Simulation summary

compound & case & theory & remark & result \\
\hline
bare Ge(100) slab with p(2×2) dimer buckling & N atom (bonded to H and 2 Si, and to Ge of the surface) of intact adsorbed SiMe3(NHSiMe3), coverage 0.78 per nm² & r²SCAN on r²SCAN+rVV10 geometries & - & ground-state Bader charge of N -1.86 e; Bader charge of N with the core hole (hole charge included) -1.58 e; extra electrons in the adsorbate's Bader volumes with the core hole relative to the ground state (overestimate of charge transfer) 0.28 \\
uncoated hexagonal La$_2$O$_3$ (0001) & ordered monolayer of the carboxylic acid C7H6O2 (R-COOH → RCOO* + H*, R = phenyl, H* on a surface anion), 2.99 molecules per nm², 2 per cell & r²SCAN+rVV10 on rev-vdW-DF2 geometries & not checked against measurements; includes a rearrangement of the surface & average reaction energy per adsorbate (uncoated surface and gas as reference, negative = favourable) -2.46 eV \\